First-principles data

strontium phosphide in No. 164, (101̄0) surface plane, 4.4 Å film | mBEEF | WF: 2.79 eV